DFT results

Formula	Space group	Theory	Result
Rb2LiMnH6	P-3m1	MACE-MPA-0 (machine-learned potential)	shear modulus (Hill average) 13.41 GPa; Young's modulus (Hill average) 33.49 GPa; elastic constant C11 47.90 GPa; elastic constant C12 16.28 GPa; elastic constant C13 -1.04 GPa; elastic constant C33 76.22 GPa
Ga5PAs2Sb2	Cm	MACE-MPA-0 (machine-learned potential)	shear modulus (Hill average) 30.23 GPa; Young's modulus (Hill average) 76.99 GPa; Poisson's ratio (Hill average) 0.274; Vickers hardness (empirical estimate) 4.564 GPa; longitudinal speed of sound in a polycrystal 4.372 km/s; transverse speed of sound in a polycrystal 2.441 km/s